Simulation summary

Al(NMe2)3 adsorbed on bare Ru(0001) (coverage 0.99 per nm², intact) was studied in vdW-DF2 (remark: the same calculation in r2SCAN+rVV10 missed its lab check; counts from the monomer, though the vapour can be largely dimers), where its adsorption energy (negative if bound) equals -1.91 eV. Within DFT-HSE06, the vacancy–Al complex (VO–AlHf) in monoclinic HfO$_{2}$ in P2$_{1}$/c, monoclinic (charge 0, spin 1/2, on the O site with 3 Hf at a mean 2.08 Å, about C1 symmetry, nucleus: Hf with 7 O at 2.05 to 2.25 Å, 3.38 Å from the atom with the most spin) (remark: hardly checked against measurements for such a metal; the orbital term is left out, and may be large; the isotropic part lacks core polarization) is found to have an isotropic ¹⁷⁷Hf hyperfine coupling a of 20.6 MHz and an axial ¹⁷⁷Hf hyperfine coupling b (A∥ = a + 2b) of 0.44 MHz. Within LAK on r²SCAN geometries, an O atom (bonded to 1 Ga and 2 Zn; 3.32 Å from the defect) at interstitial H (charge +1; as a hydroxyl; nearest metals Zn at 2.3 Å, Ga at 2.5 Å, In at 2.6 Å, Zn at 2.8 Å and In at 2.9 Å) in amorphous InGaZnO4 of low density (5.53 g/cm³) (remark: such values missed their lab check; a learned potential made the glass) is found to have a quadrupole coupling C_Q of ¹⁷O of 4.47 MHz. (cyclopentadienyl)trimethoxohafnium adsorbed on amorphous SiO$_{2}$ with 4.1 OH/nm² (1.45 nm² cell) was studied in transition-state theory on HSE06-D3(BJ)//r²SCAN+rVV10 (remark: not checked against measurements; one patch of a glass that a learned potential made; the slab has a lower form), where its Arrhenius activation energy of molecular desorption (250 °C) equals 1.48 eV, its log10 of the rate constant of molecular desorption in s⁻¹ (150 °C) equals 4.4, its log10 of the rate constant of molecular desorption in s⁻¹ (250 °C) equals 7.8, its log10 of the rate constant of molecular desorption in s⁻¹ (350 °C) equals 10.1 and its log10 of the rate constant of molecular desorption in s⁻¹ (450 °C) equals 11.8. The reaction Si2H6(g) → SiH3* + SiH3* (dissociative adsorption) at the two atoms of one dimer (bare Si and bare Si) on Cl-terminated Si(001)-(2×1) except at the reaction site (2.36 nm² cell) was studied in RPBE//r²SCAN+rVV10 (remark: not checked against measurements), where its adsorption energy before reaction (negative if bound) equals 0.03 eV and its reaction energy (from the separated reactants to the product) equals -1.54 eV. Within optB88-vdW//rev-vdW-DF2, the reaction CHCHCHCHCH* + O* → CHCHCCHCH* + OH* on Ni(111) (remark: the same calculation in rev-vdW-DF2 missed its lab check) is found to have an activation barrier from the separately adsorbed reactants of 1.20 eV. AlN (wurtzite), Sc content 33.3% of cation sites ((0001) film at +3% biaxial strain, one quasi-random Al32Sc16N48 cell, single domain) was studied in r²SCAN+rVV10 (remark: not checked against measurements), where its elastic constant C11 equals 289 GPa, its elastic constant C12 equals 136 GPa, its elastic constant C13 equals 131 GPa, its elastic constant C33 equals 139 GPa and its elastic constant C44 equals 127 GPa. Within CCSD(T)//PBE0-D3(BJ), the gas-phase reaction BPh3 → BPh2 + Ph (remark: not checked against measurements) is found to have a bond dissociation enthalpy at 298 K of 490.4 kJ/mol.